We ran HSE06 on Si on Zr's site next to a vacancy of O in monoclinic ZrO2 (P21/c) (charge +1, spin 1/2, on the O site with 3 Zr at a mean 2.09 Å, about C1 symmetry, nucleus: Zr with 6 O at 2.03 to 2.29 Å, with the most spin) (remark: not checked against measurements; this charge is never the stable one) and found that its quadrupole coupling eQVzz/h of ⁹¹Zr is -47.1 MHz and its field-gradient asymmetry η is 0.75.